Computed values

- otherwise H-passivated (110) surface of Si, band of the bend of SiH bonded to three Si (4 modes per cell) at the reacting site after the step SiH2Cl2(g) → SiH2Cl* + Cl* (at two bonded surface atoms (bare Si and bare Si)), simulation cell of 1.3 nm²: rev-vdW-DF2 (remark: not checked against measurements; the product may have lower forms) IIR per cell (E ⊥ surface) 2.5 km/mol
- amorphous In-Ga-Zn-O (In:Ga:Zn = 1:3:2), Zn atom (bonded to 5 O; 2.50 Å from the defect) at an O vacancy (charge +2; the missing O was bonded to 1 In, 1 Ga and 2 Zn; nearest metals In at 2.4 Å, Zn at 2.5 Å, Zn at 2.8 Å, Ga at 3.0 Å and Ga at 3.3 Å): r²SCAN (remark: such values missed their lab check; a learned potential made the glass) electric quadrupole interaction constant C_Q(⁶⁷Zn) 22.9 MHz, ηQ 0.36
- HfO₂(1̄11) (monoclinic, hydroxylated, terminal OH 2.3/nm², bridging OH 2.3/nm²), band of the O-H stretch of hydrogen-bonded OH bonded to two Hf (one mode per cell) at the reacting site before the step Mo(CO)6 → Mo(CO)5* + CO, simulation cell of 1.3 nm²: r2SCAN+rVV10 average interatomic distance in the bonds that stretch 0.997 Å, longitudinal interatomic force constant (Cartesian IFC) of the bond 34.0 eV/Å², hydrogen-bonded H···O separation 1.73 Å
- borophosphosilicate glass (Si₂₈B₆P₄O₇₅, B:P:Si = 3:2:14), one NO molecule, at rest in the deepest energy well of a single cell, centered 2.76 Å from the closest atom of the undisturbed matrix, with a closest contact of 2.68 Å between N and O: r2SCAN+rVV10 (remark: the glass is a bond-switching model; the search can miss sites where the gas takes an electron or reacts) net molecular charge (Bader) -0.03 e, molecular spin population as a fraction of that of the isolated molecule 0.97, molecular bond distance d_mol 1.167 Å, largest shift in position of a host atom 1.05 Å, strain energy E_strain of the host glass 0.04 eV, strain energy remaining after removal of the gas 0.04 eV
- TaNBr₂* → TaBr₂* + N* on ε-TaN(101̄1) (N-terminated): harmonic transition-state theory on RPBE//rev-vdW-DF2 (remark: the saddle has no imaginary mode on a rigid slab) log10 kf(200 °C) in s⁻¹ -4.1, log10 kf(300 °C) in s⁻¹ -1.1, log10 kf(400 °C) in s⁻¹ 1.1, log10 kb (s⁻¹ per site, unit coverages) at 300 °C 8.5
- benzaldehyde adsorbed on amorphous SiO2 with 4.1 Si-CH3 per nm², coverage 0.69 per nm², reacted: C8H9O (with CH3 from the surface, on Si): rev-vdW-DF2//r2SCAN+rVV10 (remark: not checked against measurements; one small patch, and a learned potential made the glass; other products may be lower) reactive adsorption energy from the gas (negative if exothermic) -1.72 eV
- electron-impact fragmentation of GeH₂(OH)₂ gas into the positive ion GeH₂(OH)⁺ and the negative ion OH⁻: B2GP-PLYP-D3(BJ)//ωB97X-D3(BJ) (remark: not checked against measurements) thermodynamic energy threshold E_thr at 0 K 10.19 eV
- Pt in Fm3̄m, no. 225, free-standing 1.81 nm thick (111) film, number of atomic layers N = 8: GGA-PBEsol (remark: this method missed its lab check on elements' work functions) work function 5.86 eV
- amorphous In-Ga-Zn-O (In:Ga:Zn = 2:1:2), O atom (bonded to 2 In, 1 Ga and 1 Zn; 2.96 Å from the defect) at interstitial H (charge -1; as a hydroxyl; nearest metals Ga at 2.3 Å, In at 2.4 Å, Zn at 2.7 Å, In at 2.7 Å and Zn at 2.8 Å): LAK on r2SCAN geometries (remark: such values missed their lab check; a learned potential made the glass; it may ionize in a larger cell; metals trap two of the electrons, and in HSE06 such forms are almost never as stable as charge +1) ¹⁷O NMR quadrupolar coupling parameter C_Q -1.69 MHz
- gas-phase unimolecular decomposition of the BeI₂ cation to BeI + I⁺: ωB97M-V//ωB97X-D3(BJ) (remark: not checked against measurements) ΔE of dissociation at 0 K 4.52 eV
- amorphous In-Ga-Zn oxide (In:Ga:Zn = 1:2:1), O atom (neighbours In at 2.05 Å (which has 5 O), In at 2.09 Å (6 O), Zn at 2.10 Å (4 O), In at 2.56 Å (5 O); 2.44 Å from the defect) at interstitial H (charge -1; as H on metal; nearest metals Zn at 1.7 Å, In at 2.0 Å, In at 2.6 Å, Zn at 3.0 Å and Ga at 3.1 Å): r²SCAN (remark: such values missed their lab check; a learned potential made the glass; usually not the lowest form at this charge) ¹⁷O NMR quadrupolar coupling parameter C_Q -2.77 MHz, ηQ 0.51
- H_i near the a-HfO₂/a-InGaZn₄O₇ interface, on the a-InGaZn₄O₇ side, 3.9 Å from interface 2, bonds: 1 O at charge +1, 2 Zn at charge -1: HSE (remark: one site in one model; one charge is only metastable; this method missed its lab check; includes rebonding) ΔQ = (Σ mi ΔR_i²)^½ between charge states +1 and -1 13.9 amu^½ Å
- a-SiC:H with 42 at.% H (modeled as Si₄₀C₄₄H₆₀), reaction Si-Si + NH3 → Si-NH2 + H-Si of one molecule with one Si-Si bond, at one 2.47 Å bond picked for a low transition state, with the attacked Si bonded to 3 C and 1 Si, and the leaving Si to 3 C and 1 Si at angles of 101°, 110° and 119° to the bond, with the molecule beside it, before it reacts: r2SCAN+rVV10 (remark: the glass is a bond-switching model) net charge on the attacked Si by Bader partitioning 2.23 e, q_Bader(leaving Si) 1.83 e, Bader charge of the nitrogen from the molecule -1.32 e, AIM charge on the hydrogen atom being transferred 0.42 e
- Li/Ga co-substituted wurtzite ZnO with cation-site fractions of 4.17% Li and 4.17% Ga, fully relaxed, single Zn₄₄Li₂Ga₂O₄₈ SQS: HSE (remark: not checked against measurements) unit-cell edge length a 3.244 Å, c-axis lattice parameter 5.207 Å
- Mg at the (10-11)[1-210] symmetric tilt grain boundary in hcp Ru, one solute atom per 0.66 nm²: r²SCAN (remark: this method missed its lab check) solute segregation energy to the lowest-energy site from a substitutional site in bulk Ru (negative if bound) -0.31 eV
- Mo(acac)2* + O* → Mo(CH₃C(O)CC(CH₃)O)(acac)* + OH* on Mo(110), acac: acetylacetonate: RPBE//rev-vdW-DF2 (remark: this method puts whole depositions too far uphill) ΔEr (each adsorbed species calculated separately) 0.33 eV